* Nb2N [P-31m, trigonal], interstitial O, under 1 bar of O2, if no compound forms: PBEsol on rescaled r2SCAN geometries (remark: not checked against measurements; beyond the dilute limit, so only a formal value) log10 of the solubility in O atoms per host atom (100 °C) 29.7, log10 of the solubility in O atoms per host atom (400 °C) 14.1, log10 of the solubility in O atoms per host atom (800 °C) 6.9